First-principles data

- orthorhombic Mg₃Cs₂Te₄ in Ibam: HSE06 HSE06 IIR of the most intense line 563 km/mol per formula unit, total IR intensity per unit volume (HSE06) 4.44 km/mol per Å³, relative contribution of the most intense peak to the total infrared intensity at the HSE06 level 36 %, ω_max(Γ) in HSE06 without LO-TO splitting 303 cm-1